## chlorine diffusion along the CSL heterointerface of Mo(110) and Ta-terminated TaN(0001) in the WC structure, coincidence-site match of 15:14 surface cells, θ = 0.4°, TaN strain 1.4%, -0.7%
RPBE results
remark: the same calculation in r2SCAN missed its lab check; an idealized interface
barrier to chlorine migration by an interstitial or interstitialcy mechanism along [-111]: 2.29 eV
barrier to chlorine migration by an interstitial or interstitialcy mechanism along [1-12]: 2.12 eV

## first intermediate in the aqueous cleavage of the Si-Si bond of Si(OH)3-Si(SiH3)2GeH3 (a cluster model of SiGe) by OH⁻, 3 further explicit waters, etchant at 1 mol/L, associative path; at this point: adduct
B3LYP-D4/C-PCM results
silicon–silicon separation along the bond to the leaving group: 2.378 Å

## lone Ag atom adsorbed on Au(111) with both in-plane lattice constants expanded by 3%
r2SCAN+rVV10 results
remark: this method missed its lab check on metal adatoms
ΔE_ads from the free atom (negative = exothermic): -2.654 eV

## amorphous 2:3:1 indium-gallium-zinc oxide, O atom (bonded to 2 In and 1 Ga; 3.09 Å from the defect) at interstitial H (charge +1; as a hydroxyl; nearest metals Ga at 2.5 Å, In at 2.6 Å, Ga at 2.7 Å, In at 2.9 Å and Ga at 2.9 Å)
LAK on r2SCAN geometries results
remark: such values missed their lab check; a learned potential made the glass
C_Q(¹⁷O): 4.05 MHz

## HCHO adsorbed on Ir(111) precovered with 2.5 Me-amd per nm², 1.61 nm² cell, Me-amd: N,N'-dimethylacetamidinate
r2SCAN+rVV10//rev-vdW-DF2 results
remark: the same calculation in rev-vdW-DF2 missed its lab check on clean surfaces
ΔE_ads (negative for stable adsorption): -1.33 eV

## cubic SrTiO3 (Pm-3m) containing 1.0×10²¹ cm⁻³ substitutional Nb on Ti sites (6.25% site fraction), non-SOC calculation, ordered array of neutral impurities, host at its undoped r2SCAN lattice constants
HSE06 on r2SCAN geometries results
remark: not checked against measurements; forms that distort the whole host were lower
Fermi level referenced to the CBM in the charged, jellium-compensated undoped cell with as many conduction electrons: 0.178 eV

## sinoite (Si2N2O), Be(i), ground-state configuration along the migration path
DFT (PBEsol) results
remark: a rival form or path lies close; not checked against measurements
relaxation volume in charge state +2 with the Fermi level at the valence band maximum: -5.3 Å3
relaxation volume in charge state +2 with the Fermi level at the conduction band minimum: 15.5 Å3

## one cobalt adatom on a 1×1 commensurate nickel overlayer two atomic layers thick on Cu(100)
r2SCAN+rVV10 results
remark: this method missed its lab check on metal adatoms; the added element's arrangement is assumed
ΔE_ads from the free atom (negative = exothermic): -4.270 eV